Simulation summary

Compound	Space group	Case	Functional	Remark	Result
polar orthorhombic (Pca21) HfO2 with Si on 3.12% of the cation sites	-	stress-free, one quasi-random Hf31SiO64 cell	hybrid DFT (HSE06)	not checked against measurements	computed band gap (counting any defect levels) 6.10 eV
alpha-Si3N4	P31c	interstitial Ta, in the growth that favours it most, with chemical potentials relative to the elements of -0.8 eV for Ta	r2SCAN with HSE06 band edges	a lower state may be missing; an unsure finite-size correction; not checked against measurements	formation energy with Fermi level at valence band top (charge +4) -1.64 eV; formation energy with Fermi level at valence band top (charge +3) -1.61 eV; formation energy with Fermi level at valence band top (charge -4) 30.36 eV; formation energy with Fermi level at valence band top (charge -5) 35.94 eV
product complex of the gas-phase protolysis MoCp(CO)2(NO) + N2H4 → Mo(NH2NH)(CO)2(NO) + CpH	-	in the singlet electronic state	PW6B95-D3(BJ)//ωB97X-D3(BJ)	not checked against measurements	enthalpy at 298 K relative to the separated reactants 89.0 kJ/mol
a-SiO2 with an OH site density of 4.1 sites/nm²	-	reaction O-H* + MoCl5 → O-MoCl4* + HCl at a full inhibitor layer of 1,2,4-triazole (bound by triazole + OH* → C2H2N3* + H2O; 3.4 per nm²), 1.45 nm² periodic slab, gas held at 10 Pa	transition-state theory on optB88-vdW//r2SCAN+rVV10	not checked against measurements; one patch of a glass that a learned potential made; the slab has a lower form; with estimated vibrations	log10 of the net rate per site in s⁻¹, ignoring competing reactions (250 °C) -19.4; log10 of the net rate per site in s⁻¹, ignoring competing reactions (400 °C) -15.0; log10 of the net rate per site in s⁻¹, ignoring competing reactions (550 °C) -12.3
the gas-phase dissociative electron attachment e⁻ + WO2I → WOI⁻ + O	-	-	PBE0-D3(BJ)//ωB97X-D3(BJ)	not checked against measurements; a ground state's spin is unsure	thermochemical threshold energy at 0 K 5.22 eV
GaAs	-	point defect Be(Ga), defects of charge -1 at 1 × 10²⁰ cm⁻³, no scattering by free electrons or holes	HSE06 (partly with r2SCAN force constants) + T-matrix and Boltzmann transport	the same calculation in r2SCAN missed its lab check on dopants that give free carriers	lattice thermal conductivity at 300 K (with only the defect's mass change) 37.7 W/(m K)
gaseous TaCl5(SMe2)	-	name: pentachloro(dimethyl sulfide)tantalum	r2SCAN-D4//ωB97X-D3(BJ)	not checked against measurements	vertical ionization energy 9.51 eV; vertical electron affinity 1.81 eV; adiabatic electron affinity 2.15 eV; anion vertical detachment energy 2.40 eV
decomposition of adsorbed CNH to adsorbed NH and adsorbed atomic carbon on N/Ti-terminated TiN(100)	-	-	harmonic transition-state theory on RPBE//rev-vdW-DF2	-	log10 of the forward rate constant in s⁻¹ (200 °C) -1.6; log10 of the forward rate constant in s⁻¹ (300 °C) 1.1; log10 of the forward rate constant in s⁻¹ (400 °C) 2.9; log10 of the backward rate constant in s⁻¹ (300 °C, per site at unit coverages) 7.0
interstitial B in a Ti3AlC(001)/m-HfO2(001)/Ti3AlC(001) stack	-	7.5×10¹³ defects/cm² in the electrode's outermost atomic layer at interface 1	hybrid DFT (HSE06)	one site in one model; run without spin; not checked against measurements	formation energy at the electrode's Fermi level (against α-rhombohedral B) -1.13 eV
gaseous InH3(OH2)	-	name: aquatrihydridoindium	binary-encounter-Bethe (BEB) theory on Hartree-Fock orbitals with an ωB97M-V threshold	not checked against measurements	electron-impact ionization rate coefficient (Maxwellian electrons, kT = 2 eV) 3.2e-16 m³/s; electron-impact ionization rate coefficient (Maxwellian electrons, kT = 3 eV) 2.3e-15 m³/s; electron-impact ionization rate coefficient (Maxwellian electrons, kT = 5 eV) 1.3e-14 m³/s; electron-impact ionization rate coefficient (Maxwellian electrons, kT = 10 eV) 6e-14 m³/s
CoCp(CO)2 adsorbed on bare AlN(10-10)	-	non-dissociative adsorption, θ = 1.08 nm⁻²	rev-vdW-DF2//r2SCAN+rVV10	not checked against measurements	adsorption energy (negative if bound) -3.19 eV
amorphous In-Ga oxide (In:Ga = 2:1)	-	In atom (bonded to 6 O; 3.53 Å from the defect) at an O vacancy holding one H (charge -1; as H on metal; the missing O was bonded to 2 In and 1 Ga; nearest metals In at 1.4 Å, In at 1.9 Å, Ga at 2.2 Å, In at 3.4 Å and In at 3.4 Å)	DFT (r2SCAN)	such values missed their lab check, which had only other elements; a learned potential made the glass; metals trap two of the electrons, and in HSE06 such forms are almost never as stable as charge +1	quadrupole coupling C_Q of ¹¹⁵In -89 MHz; field-gradient asymmetry η 0.18
SiBr4 + BH3 → SiHBr3 + BH2Br (gas-phase ligand exchange)	-	-	PBE0-D3(BJ)//ωB97X-D3(BJ)	not checked against measurements	reaction enthalpy at 298 K -12.0 kJ/mol
4H-SiC(0001), with one H on each top Si atom, after adsorbing 6.1 HF per nm²	-	in-plane supercell area: 0.98 nm2	r2SCAN+rVV10	a rebuilt layer, which a real surface needn't reach; on the hexagonally stacked one of this polytype's two terraces	mean Bader charge (added H bonded to 1 C) 0.01 e; mean H-C bond length (added H bonded to 1 C) 1.086 Å
L12 Al3Sc	-	point defect Zr(Al)	DFT-PBEsol	not checked against measurements	relaxation volume 12.8 Å³; slope of the formation energy with tensile biaxial strain in the (001) plane (minimum over orientations) -130 meV/%; slope of the formation energy with tensile biaxial strain in the (001) plane (maximum over orientations) -83 meV/%; slope of the formation energy with tensile strain under uniaxial stress along [100] (minimum over orientations) -73 meV/%; slope of the formation energy with tensile strain under uniaxial stress along [100] (maximum over orientations) -34 meV/%
clean Ru(0001)	-	reaction Hf(OtBu)4 → C16H35HfO4* + H* (by C-H scission; Hf(OtBu)4 = tetrakis(tert-butoxo)hafnium) at a full inhibitor layer of (dimethylamino)trimethylsilane (bound by SiMe3(NMe2) → SiC5H14N* + ½ H2; 1.9 per nm²), 1.57 nm² periodic slab model	r2SCAN+rVV10	an unconfirmed saddle; the inhibitors move aside, over an unknown barrier	Bader charge of the reacting Ru atom at the transition state 0.06 e; Bader charge of the reacting C atom at the transition state -0.18 e; Bader charge of the reacting H atom at the transition state -0.06 e
isolated neutral Na–Cr diatomic system	-	most stable electronic state found, E = 0 for the dissociated atoms	scalar-relativistic Hartree-Fock	not checked against measurements	interaction energy (0.15 Å apart) 9255.2 eV; interaction energy (0.2 Å apart) 5276.6 eV; interaction energy (0.25 Å apart) 3304.3 eV; interaction energy (0.3 Å apart) 2234.9 eV; interaction energy (0.35 Å apart) 1575.7 eV; interaction energy (0.4 Å apart) 1094.9 eV
corundum (Al2O3)	-	point defect Sb(Al), charge +1, spin 1/2, about C3 symmetry, nucleus: Al with 6 O at 1.83 to 2.00 Å, 3.47 Å from the atom with the most spin, mean of 3 alike	DD-PBE0 on HSE06 geometries	this charge is never the stable one	quadrupole coupling eQVzz/h of ²⁷Al -3.41 MHz; net spin on the atom (in its Voronoi cell) 0.000 electrons
ordered Ge0.25Si0.75	P-4m2	point defect La(Ge), chemically ordered alloy	DFT (r2SCAN)	-	distance from the La atom to its nearest neighbour, Si (charge +1) 2.85 Å; displacement of the La atom from the lattice site (charge +1) 1.04 Å; distance from the La atom to its nearest neighbour, Si (charge 0) 2.93 Å; displacement of the La atom from the lattice site (charge 0) 0.99 Å; distance from the La atom to its nearest neighbour, Si (charge -1) 2.84 Å; displacement of the La atom from the lattice site (charge -1) 1.03 Å
Σ29 (520)[001] symmetric tilt grain boundary in fluorite NiSi2	-	-	PBEsol + Landauer transport	the same calculation in r2SCAN missed its lab check on pure metals' clean boundaries; a lower structure may exist	specific resistance 3.49 fΩ m²; mean electron reflection probability 66.4 %; Landauer conductance per area 0.1902 ×10¹⁵ S/m²
an isolated pair of neutral Mo and Tl atoms	-	lowest electronic state found, head-on collision, by centre-of-mass energy	scalar-relativistic LDA	not checked against measurements; lacks spin-orbit coupling, which matters here	distance of closest approach (at 1 eV) 2.120 Å; distance of closest approach (at 3 eV) 2.003 Å; distance of closest approach (at 10 eV) 1.780 Å; distance of closest approach (at 30 eV) 1.537 Å; distance of closest approach (at 100 eV) 1.240 Å
monoclinic ZrO2	-	point defect Zn(i), ground-state configuration along the migration path	hybrid DFT (HSE06)	a rival form or path lies close; not checked against measurements	lowest principal value of the elastic dipole (positive if it expands the crystal) (charge +2, Fermi level at the valence band top) 0.6 eV; middle principal value of the elastic dipole (positive if it expands the crystal) (charge +2, Fermi level at the valence band top) 10.8 eV; highest principal value of the elastic dipole (positive if it expands the crystal) (charge +2, Fermi level at the valence band top) 16.9 eV
cluster of 6 Zn atoms on W(110)	-	unreacted with the surface	RPBE	the same calculation in r2SCAN+rVV10 missed its lab check; a larger cell may hold a lower, longer shape	energy of the heaped or upright form less the flat-lying form 0.93 eV
gaseous Hf(NMe2)3(OH)	-	name: tris(dimethylamido)(hydroxo)hafnium	ωB97M-V without VV10//ωB97X-D3(BJ)	not checked against measurements	mean static electronic polarizability 22.6 Å³
aqueous cleavage of the Si-C bond of Si(OH)3-C≡CH (a cluster model of a low-k film, as made or after a plasma) by OH⁻	-	associative pathway, 3 additional explicit waters, etchant concentration 1 mol/L	LC-ωPBE-D3(BJ)/SMD//B3LYP-D4	this method missed its lab check	Gibbs energy barrier at 25 °C (largest rise from the reactants or any minimum reached first) 57.9 kJ/mol; log10 of the Eyring rate per bond in s⁻¹ (25 °C, 1 mol/L of etchant) 2.7
gas-phase reaction ZrF4(NMe3) → ZrF4 + NMe3	-	-	PBE0-D3(BJ)	not checked against measurements	bond dissociation enthalpy at 298 K 101.9 kJ/mol; reaction entropy at 298 K and 1 bar 161 J/(mol K)
asymmetric 22.6° grain boundary (13 -11 3)/(7 13 -9) (Σ13) in CsCl-type RuAl	-	-	r2SCAN + Landauer transport	this method missed its lab check on pure metals' clean boundaries	specific resistance 1.24 fΩ m²; mean electron reflection probability (incident from the (13 -11 3) grain) 62.9 %; mean electron reflection probability (incident from the (7 13 -9) grain) 63.1 %; Landauer conductance per area 0.5070 ×10¹⁵ S/m²
post-reactive complex for Ga(CH3)3 + SiH2Cl2 → Ga(CH3)2Cl + SiH2ClCH3 (ligand exchange, gas phase)	-	in the singlet electronic state	ωB97X-D3(BJ)	-	Si-C distance (bond that the reaction forms) 1.85 Å; Si-C Mayer bond order (bond that the reaction forms) 1.15
(111)-oriented bixbyite Y2O3 hydroxylated to 3.1 bridging OH per nm² and then covered with 0.5 adsorbed HF per nm²	-	in-plane supercell area: 1.94 nm2	r2SCAN+rVV10	-	number of broken back bonds in the cell 0.0
amorphous In-Ga-Zn oxide (In:Ga:Zn = 5:1:6)	-	O atom (bonded to 1 In and 2 Zn; 2.84 Å from the defect) at an O vacancy holding one H (charge -1; as H on metal; the missing O was bonded to 1 In and 3 Zn; nearest metals Zn at 1.6 Å, Zn at 1.8 Å, In at 2.0 Å, Zn at 2.2 Å and Zn at 3.1 Å)	DFT (r2SCAN)	not checked against measurements; a learned potential made the glass; it may ionize in a larger cell; metals trap two of the electrons, and in HSE06 such forms are almost never as stable as charge +1; without the cell's charged background, about 0.2 eV higher per unit of positive charge; with the core hole its sign may differ	initial-state O 1s binding-energy shift (relative to its element's mean in the defect-free film) -0.06 eV; initial-state O 1s binding-energy shift (relative to the same atom without the defect) -0.12 eV
N diffusion into the Al-terminated θ-CuAl2(001) surface	-	N_ads → N_sub for the weakest-bound of 4 adatoms per cell (5.5 atoms nm⁻²), minimum-energy sites, subsurface site taken within the first 2.15 Å, coadsorbates staying on the surface	RPBE on rescaled rev-vdW-DF2 geometries	not checked against measurements; the saddle leads to a state with a displaced host atom	overall barrier (without zero-point energy) 1.67 eV
clean Cu(111)	-	tetrakis(dimethylamido)hafnium adsorbed on a full inhibitor layer of benzotriazole (bound by benzotriazole → C6H4N3* + ½ H2; 4.7 per nm²), 1.48 nm² periodic slab model	rev-vdW-DF2//r2SCAN+rVV10	not checked against measurements	molecular adsorption energy (negative if bound) -0.59 eV